Computed values

Crystal	Space group	Case	Method	Remark	Result
P grain boundary diffusion along the Σ9 (221)[1-10] symmetric tilt boundary in fcc Rh	-	-	RPBE	the same calculation in r2SCAN missed its lab check	Q along [1-10] (formation + migration) 0.69 eV; Q along [11-4] (formation + migration) 2.71 eV
acetic acid adsorbed on α-cristobalite SiO2(101) with 4.9 OCH3 per nm²	-	undissociated, 0.61 molecules/nm²	RPBE-D3//r²SCAN+rVV10	not checked against measurements; distant slab atoms move, so it may depend on the cell's size	adsorption energy E_ads (negative = exothermic) -0.43 eV
an As vacancy with added 2 F near the interface of Al2O3 on cation-terminated In0.5Ga0.5As(001)	-	2.0 Å into the In0.5Ga0.5As from interface 1, the upper cation-terminated (001) face of In0.5Ga0.5As against Al2O3	r2SCAN	one site in one model; one charge is only metastable; the same calculation in HSE06 missed its lab check	thermodynamic charge-state transition energy (+1/0) from the valence band top of In0.5Ga0.5As 0.89 eV; thermodynamic charge-state transition energy (+1/-1) from the valence band top of In0.5Ga0.5As 0.53 eV
wurtzite AlN	P63mc	Zn on Al's site next to Zr on Al's site, in its lowest form at each charge	HSE06	not checked against measurements	algebraically smallest eigenvalue of P_ij, the elastic dipole tensor, in the 0 charge state (positive if the crystal expands) 11.8 eV; intermediate eigenvalue of the elastic dipole tensor in charge state 0 (positive for lattice expansion) 17.9 eV; elastic dipole tensor, max. principal value (q = 0, > 0 for expansion) 18.6 eV
non-crystalline ZnSnO3	-	reaction Zn-O + HF → Zn-F + H-O of one molecule with one Zn-O bond, at one 2 Å bond picked for a low transition state and for a low product, with the attacked Zn bonded to 4 O, and the leaving O to 1 Zn and 2 Sn at angles of 102° and 117° to the bond	PBE0-D3(BJ) on r²SCAN+rVV10 geometries	the same calculation in r2SCAN+rVV10 missed its lab check on reaction energies; a learned potential made the glass; other bonds change too; the search is unsure in glasses with a metal; the molecule falls apart with no barrier; the attacked bond doesn't fully break; includes a lasting rearrangement of the glass	product-state energy with the free molecule plus empty glass as the zero of energy (negative = more stable) -1.65 eV
In dangling bond (back-bonded to two P and one O) near the Al2O3/In-terminated InP(001) interface	-	0.4 Å into the InP from interface 2, the lower cation-terminated (001) face of InP against Al2O3, total charge +1, reaction: In-H + H on an anion → bare In + H2	HISS + transition-state theory with a kT/h prefactor	one path at one site in one model; not checked against measurements	log₁₀ of the forward reaction rate (s⁻¹) including zero-point energy at 125 °C 3.0; log₁₀ of the forward reaction rate (s⁻¹) including zero-point energy at 400 °C 7.3
Ga-Zn-O in the amorphous phase (Ga:Zn at. ratio 5:1)	-	Zn atom (bonded to 4 O; 3.94 Å from the defect) at interstitial H (charge -1; as a hydroxyl; nearest metals Ga at 2.4 Å, Ga at 2.5 Å, Ga at 2.9 Å, Ga at 3.0 Å and Ga at 3.2 Å)	r2SCAN	such values missed their lab check; a learned potential made the glass; metals trap two of the electrons; includes a lasting rearrangement of the glass	nuclear quadrupole coupling constant C_Q of ⁶⁷Zn -26.1 MHz; asymmetry parameter of the nuclear quadrupole interaction 0.12
hexagonal lanthanum oxide	-	Cu substitutional on La, charge -1, spin 1/2, about Cs symmetry, nucleus: Cu with 4 O at 1.93 to 2.12 Å and 2 La at 3.20 Å, part of the defect and with the most spin	HSE06	transition-metal guests' couplings missed their lab check; much of the isotropic part may be the PAW potential's error; the orbital term is left out, and may be large	copper-63 isotropic hyperfine parameter -295 MHz
In-Zn-O in the amorphous phase (In:Zn at. ratio 1:2)	-	O atom (bonded to 1 In and 3 Zn; 3.52 Å from the defect) at an O vacancy (charge +2; the missing O was bonded to 5 Zn; nearest metals Zn at 2.0 Å, Zn at 2.1 Å, Zn at 2.1 Å, Zn at 2.5 Å and Zn at 2.5 Å)	LAK on r²SCAN geometries	such values missed their lab check; a learned potential made the glass; includes a lasting rearrangement of the glass	¹⁷O quadrupolar coupling constant C_Q 2.18 MHz
amorphous InGaZnO4 surface model (OH coverage = 6.9 nm⁻²)	-	band of the bend of OH bonded to Ga (one mode per cell) at the reacting site before the step O-SnMe3* + H2O → O-SnMe2(OH)* + CH4 (earlier: SnMe4 binds at O-H and loses Me as CH4), 1.2 nm² surface cell	r²SCAN+rVV10	not checked against measurements; one small patch, and a learned potential made the glass	out-of-plane IR intensity per cell 18 km/mol
amorphous oxide with a metal composition of In:Ga:Zn = 1:4:1	-	O atom (neighbours Ga at 1.85 Å (which has 4 O), Ga at 1.94 Å (4 O), In at 2.14 Å (5 O)), melt-quench model no. 6, without defects	r2SCAN	not checked against measurements; a learned potential made the glass	O 1s binding energy shift in the initial-state approximation, relative to the O mean in the pristine film 0.88 eV
reaction Co(acac)3* → Co(acac)2* + acac* on Si-terminated CoSi2(111) precovered with 4.0 Si per nm²	-	1.49 nm² cell, acac: acetylacetonate	rev-vdW-DF2	this method missed its lab check on clean surfaces' barriers; the surface itself rearranges; DFT didn't follow the whole path	activation barrier for the back reaction starting from separately adsorbed products 1.64 eV